{"formula": "Sn2OIF", "sg": "Ccc2, no. 37", "xc": "r2SCAN", "atomic volume [A^3/atom]": 22}
{"formula": "RbPrCdSe3", "sg": "Cmcm, no. 63", "xc": "r2SCAN+rVV10", "ω_max(Γ) without LO-TO splitting [cm^-1]": 204, "position of the strongest Raman peak [cm^-1]": 179, "Raman efficiency of the most intense line above 50 cm⁻¹ [10⁻⁹ per cm and steradian]": 464.0, "fraction of the total integrated Raman intensity in the strongest peak [%]": 43, "Raman efficiency summed over all non-longitudinal modes above 50 cm⁻¹ [10⁻⁹ per cm and steradian]": 1069.9}
{"formula": "Al6TeO12", "sg": "P-1, no. 2", "xc": "r2SCAN", "maximum directional lattice thermal conductivity at 300 K from the Boltzmann transport equation with r2SCAN [W/mK]": 21.16}
{"formula": "Cs4HgGa12Sb6P4", "sg": "I-42m, no. 121", "case": "temperature: 300, mass of: Cs, mass: 69.0", "xc": "Boltzmann equation in r2SCAN, with Cs's mass set to 69", "relative coherence contribution to the lattice thermal conductivity at 300 K (BTE, r2SCAN, one element's mass changed) [%]": 7.02, "four-phonon contribution to the total scattering rate of heat-carrying phonons at 300 K with one element's mass modified (BTE, r2SCAN) [%]": 8.3, "mean free path above which phonons carry half of the heat at 300 K (Boltzmann transport equation, r²SCAN, altered mass for one element) [nm]": 91.6, "a-axis lattice thermal conductivity κ_lat at 300 K with mass substitution on one element (r2SCAN, phonon BTE) [W/mK]": 2.30, "κ_L along b at 300 K (r2SCAN, phonon BTE, modified mass for one element) [W/mK]": 2.30, "phonon thermal conductivity in the c direction at 300 K from the BTE with r2SCAN force constants and one element assigned a different mass [W/mK]": 2.13}
{"formula": "Sc8MoB12O3", "sg": "P-3m1", "xc": "r2SCAN", "net spin moment [μB per atom]": 0.0}
{"formula": "Na2GeS3", "sg": "Aea2, no. 41", "xc": "G0W0 with spin-orbit coupling", "calculated energy band gap [eV]": 4.4}
{"formula": "(121)-oriented Cr2C surface", "sg": "Pbcn, no. 60", "xc": "r2SCAN", "WF [eV]": 4.6}
{"formula": "SnMo2O6", "sg": "P21/c, no. 14", "xc": "r2SCAN+U", "atomic volume [A^3/atom]": 12}
{"formula": "Li2BeSnTe4", "sg": "I-4, no. 82", "case": "gap: HSE06, wavelength: 248, period: 100, width: 30, height: 180", "xc": "r2SCAN+rVV10 with the gap of HSE06, with independent particles", "n (film, λ = 248 nm)": 2.78, "k_film(248 nm)": 1.58}
{"formula": "Li4Lu2HfPt9Be38", "sg": "P3m1", "xc": "r2SCAN", "atomic volume [A^3/atom]": 10}
{"formula": "HfV4O12", "sg": "Pbcn", "xc": "r2SCAN", "remark": "with a line 82% as strong at 738 cm⁻¹", "wavenumber of the most intense infrared absorption band [cm^-1]": 764}
{"formula": "Ge5SbTe4", "sg": "I4/mmm", "xc": "r2SCAN+rVV10", "Drude plasma frequency for E ∥ a [eV]": 4.15, "ħω_p,b [eV]": 4.15, "intraband plasma frequency for c-axis polarisation [eV]": 2.87, "ħω_p (largest principal component) [eV]": 4.15}
{"formula": "Ac2O3", "sg": "Cmcm, no. 63", "xc": "HSE06", "calculated energy band gap [eV]": 4.8}
{"formula": "hexagonal VB2", "case": "element: V", "xc": "a learned potential, harmonic, on a structure that the potential relaxed and DFT didn't", "minimum optical mode frequency at Γ from a machine-learning force field (MLFF, imaginary modes negative) [cm^-1]": 492, "highest zone-centre mode wavenumber from an ML force field neglecting LO/TO splitting [cm^-1]": 940, "minimum phonon frequency over cell-doubling q-points with a machine-learned interatomic potential (negative values denote imaginary frequencies) [cm^-1]": 240, "most negative phonon frequency (MLIP, 0 if no imaginary modes) [cm^-1]": 0, "MLIP maximum phonon frequency [cm^-1]": 973, "first moment of the normalised phonon DOS from a machine-learned potential [cm^-1]": 544}
{"formula": "CaMgHf3C2O3", "sg": "R3m", "xc": "r2SCAN", "mass per unit volume [g/cc]": 9.24, "energy above the convex hull of competing phases [meV per atom]": 98, "cohesive energy (E_coh) [eV/atom]": 6.85, "density of states at the Fermi energy [per eV per atom]": 0.12}
{"formula": "Lu2S3", "sg": "R-3c", "xc": "r2SCAN+rVV10", "atomic volume [A^3/atom]": 23}
{"formula": "LiYMg2Cd4Te8", "sg": "P-3m1, no. 164", "xc": "HSEsol", "atomic volume [A^3/atom]": 32}
{"formula": "(100)-oriented NbGe2 surface", "sg": "Fddd, no. 70", "xc": "r2SCAN", "E_surf [J/m2]": 1.4}
{"formula": "Ta2W2O11", "sg": "C2", "xc": "r2SCAN+U", "atomic volume [A^3/atom]": 14}
{"formula": "CoAl(BO3)2", "sg": "P21/c, no. 14", "case": "spin polarization neglected", "xc": "r2SCAN", "mass per unit volume [g/cc]": 4.30, "cohesive energy (E_coh) [eV/atom]": 6.19}
{"formula": "MnPd7", "sg": "Fm-3m, no. 225", "xc": "r2SCAN", "maximum atomic magnetic moment μ_max [Bohr magnetons]": 4.27, "magnetisation μ_0M [T]": 0.63, "E(lowest non-FM order) − E(FM) [meV per magnetic atom]": 28}
{"formula": "LaY3Rh3PtSbTe3", "sg": "R3m", "xc": "r2SCAN+rVV10", "rigidity modulus [GPa]": 46, "modulus of elasticity [GPa]": 120}
{"formula": "KZn4As2P", "sg": "P4/mmm", "case": "(001) surface", "xc": "r2SCAN", "E_surf [J/m2]": 0.3}
{"formula": "InTaF6", "sg": "Fm-3m, no. 225", "xc": "HSE06", "calculated minimum direct band gap [eV]": 4.69, "calculated band gap including spin-orbit coupling [eV]": 4.58}